At the DFT-PBEsol level, O9 Si4 Sn1 (No. 5) shows a minimum optical phonon frequency ω_min at the Γ point (imaginary modes negative) of 72.56 cm⁻¹, a ⟨ε∞⟩ of 3.576 and an isotropically averaged refractive index n(λ → ∞) of 1.891.
At the DFT-PBEsol level, As6 In7 N1 (No. 146) shows a minimum optical phonon frequency ω_min at the Γ point (imaginary modes negative) of 52.84 cm⁻¹.
According to DFT-PBEsol, Pd2 Sn1 Zr1 (No. 225) has a minimum optical phonon frequency ω_min at the Γ point (imaginary modes negative) of 85.34 cm⁻¹.
According to DFT-r2SCAN, RbCrF6 (R-3) has a minimum optical phonon frequency ω_min at the Γ point (imaginary modes negative) of -406.6 cm⁻¹.
According to DFT (LDA), CsZnTlCl4 (I4mm) has a minimum optical phonon frequency ω_min at the Γ point (imaginary modes negative) of 30.97 cm⁻¹.
According to DFT-r2SCAN, Cu1 Sr1 (No. 166) (under uniaxial strain of -2% in the [0001] direction) has a minimum optical phonon frequency ω_min at the Γ point (imaginary modes negative) of 70.26 cm⁻¹.
According to DFT-r2SCAN, Cd1 Sn4 Te5 (No. 139) has a minimum optical phonon frequency ω_min at the Γ point (imaginary modes negative) of -27.79 cm⁻¹.
At the optB88-vdW level, S2 Sn1 Sr1 (No. 123) (in the unit cell of CaSnS2) shows a minimum optical phonon frequency ω_min at the Γ point (imaginary modes negative) of -25.20 cm⁻¹.
According to DFT-PBEsol, ordered In0.5Ga0.5P0.5Sb0.5 (No. 25) has a minimum optical phonon frequency ω_min at the Γ point (imaginary modes negative) of 50.86 cm⁻¹, an average κL at 300 K of 15.12 W/(m·K) and a direction-averaged lattice contribution to the thermal conductivity at 300 K with every element isotopically pure of 15.33 W/(m·K).
At the DFT-PBEsol level, Al1 B2 O6 Sr1 (No. 148) shows a minimum optical phonon frequency ω_min at the Γ point (imaginary modes negative) of 105.2 cm⁻¹.
At the DFT-PBEsol level, Ni2B (dinickel boride) (No. 12) shows a minimum optical phonon frequency ω_min at the Γ point (imaginary modes negative) of 191.1 cm⁻¹.
At the PET-MAD-S 1.6 (machine-learned potential) level, TiSi (titanium monosilicide) (No. 123) shows a minimum optical phonon frequency ω_min at the Γ point (imaginary modes negative) of 220.8 cm⁻¹.